r2SCAN+rVV10 gives wurtzite ZnO with Si on 4.17% of the cation sites and compensating vacancies on 4.17% of the cation sites (stress-free, one quasi-random Zn44Si2O48 cell, single domain) (remark: this method missed its lab check) a d33 of 12.8 pm/V, a d31 of -6.4 pm/V, a d15 of -14.6 pm/V and a film piezoelectric modulus d33,f under substrate clamping, along c of 6.37 pm/V.
DFT (r2SCAN) predicts that P on C's site next to interstitial H in 4H-SiC (space group P63mc) (4H polytype, charge 0, Cs symmetry, local vibrational mode: the highest of 3, mainly a stretch of Si-H) has a Δω_harm (H→D at the defect) of -572.4 cm^-1 and a ν(H)/ν(D) (harmonic, H → D at the defect) of 1.398.
RPBE on rescaled rev-vdW-DF2 geometries gives O substituting for one Ni atom at a depth of 1.7 Å in Ni/Si-terminated NiSi(111) (lattice parameters b < a < c, O moves off the lattice site on relaxation) (remark: the same calculation in rev-vdW-DF2 missed its lab check on pure metals; metastable, as the impurity lies lower away from the site; reference state: a whole plane shifted sideways, so it may depend on the slab's size) an impurity segregation energy, E(this site) − E(same site type 4.0 Å deep) of -1.17 eV.
DFT (LDA) gives anatase-type TiO₂ containing 2 interstitial H and 2 Ti-site Ga for every 8 formula units (stress-free P21 structure, lowest-energy arrangement identified, parent anatase axes, a ≤ b) (remark: the same calculation in PBEsol on the r2SCAN+rVV10 structure missed its lab check) an optical relative permittivity parallel to a of 6.23, a high-frequency relative permittivity ε∞ in the b direction of 6.23 and an ε^∞_cc of 5.26.
dielectric-dependent range-separated hybrid r2SCAN predicts that Mg on Sn's site in free-standing monolayer 1T-SnSe2 (remark: one charge is never the lowest in HSE06 (negative U); such values missed their lab check) has a (0/-1) level relative to the valence band maximum of 1.91 eV, a (0/-1) level's depth below the conduction band minimum of 0.45 eV, a (0/-1) transition level referenced to vacuum of -5.13 eV, a (-1/-2) level relative to the valence band maximum of 1.52 eV, a (-1/-2) level's depth below the conduction band minimum of 0.84 eV and a (-1/-2) transition level referenced to vacuum of -5.52 eV.
transition-state theory on r2SCAN+rVV10 predicts that the reaction Hf(NMe2)4 → C8H23HfN4* + H* (by C-H scission; Hf(NMe2)4 = tetrakis(dimethylamido)hafnium) at a full inhibitor layer of butanethiol (bound by BuSH → C4H9S* + H*; 5.1 per nm²), less one molecule per cell, on clean C54-TiSi₂(001) (1.57 nm² supercell, gas pressure 10 Pa) (remark: not checked against measurements; an unconfirmed saddle; the slab has a lower form; with estimated vibrations) has a log10 of the pre-exponential factor for the reaction from the adsorbed state in s⁻¹ at 250 °C of 8.1 and a log10(k/s⁻¹) from the adsorbed state at 250 °C of -13.4.
DFT (r2SCAN) gives substitutional sodium on an tantalum site in a-Ta₂N (site average) (remark: not checked against measurements; a learned potential made the glass; other atoms move most in some hops; some hops end in hardly any well; only 1 site gave a value; sites were chosen for an easy hop of the host's atom) a vacancy exchange barrier with a neighboring Ta vacancy of 0.52 eV.
ωB97X-D3(BJ) gives the gas-phase reaction HfCpCl3 + cyclo[OSiH2OSiH2OSiH2OSiH2] → Hf(OSiH2OSiH2OSiH2OSiH2Cl)CpCl2 (second reactant: a molecular model of a siloxane ring of four Si; surface modeled: silica) a transition-state entropy at 298 K and 1 bar (relative to the separated reactants, singlet path) of -229.1 J/(mol K) and a zero-point contribution to the transition-state enthalpy (relative to the separated reactants, singlet path) of 5.8 kJ/mol.